When NbWS2Se2 in Pmm2, No. 25 is calculated with optB88-vdW (remark: doubtful), the density of states within about 0.4 eV of the Fermi level is 0.444 states/eV per atom.

We ran SevenNet-0 (machine-learned potential) on PbAl2SnO6 in R3, No. 146 and found that its shear modulus (Hill average) is 65.82 GPa, its Young's modulus (Hill average) is 170.7 GPa, its elastic constant C11 is 278.4 GPa, its elastic constant C12 is 115.3 GPa, its elastic constant C13 is 63.63 GPa and its elastic constant C33 is 233.8 GPa.

We ran RPBE on a film with its surfaces parallel to the (100) planes of VO2 (ca. 11 Å thick) and found that its work function is 5.63 eV.

We ran DFT (PBEsol) on a neutral N vacancy (site 2 of 3) in Hf2Ti6CN7 in I4/mmm (32-atom cell, from the pure elements) and found that its formation energy is 2.89 eV.

When a (100)-oriented surface of Mg3Zn2O5 in C2/m, No. 12 (t_film = 13.0 Å) is calculated with DFT (PBEsol), the electron affinity is 3.97 eV.

When a neutral vacancy on the cobalt sublattice in ZrCo2 in Fd-3m, No. 227 (simulation box of 24 atoms) is calculated with DFT (PBEsol), the density of states within about 0.4 eV of the Fermi level is 1.281 states/eV per atom.

When a (100)-oriented surface of TiNiGe in Pnma, No. 62 (t_film = 6.2 Å) is calculated with DFT (PBEsol), the surface energy is 2.46 J/m².

When a (100)-oriented surface of t-HfO2 (t_film = 10.8 Å) is calculated with PET-MAD-S 1.6 (machine-learned potential), the surface energy is 1.29 J/m².

When Ga2SeS in R3m, No. 160 is calculated with r²SCAN+D3(BJ) (remark: doubtful: it includes the strain energy of another functional's geometry), the formation energy is -0.73 eV per atom.

We ran DFT (PBE) on HfSn2S6 in R-3 (remark: doubtful: it includes the strain energy of another functional's geometry) and found that its formation energy is -0.72 eV per atom.

When zinc blende InAs in F-43m, No. 216 is calculated with GFN1-xTB (tight binding), the longitudinal speed of sound in a polycrystal is 3.536 km/s, the transverse speed of sound in a polycrystal is 1.520 km/s and the elastic Debye temperature is 168.1 K. As measured, it has a longitudinal speed of sound of 4.28 km/s, a transverse speed of sound of 2.35 km/s and a Debye temperature of 249 K (sphalerite).

We ran DFT (PBEsol) on substitutional barium on the sodium site (11-fold site) in Na5Cd2As3 in I4/mmm, No. 139 (with 20% barium) and found that its density of states within about 0.4 eV of the Fermi level is 0.267 states/eV per atom.